DFT results

polar orthorhombic (Pca21) HfO2 with Sn on 6.25% of the cation sites, (001) film at 0% biaxial strain, one quasi-random Hf30Sn2O64 cell
functional: r2SCAN+rVV10
mean Born charge of tin: 4.55 e
mean Born charge of hafnium: 5.19 e
mean Born charge of oxygen: -2.58 e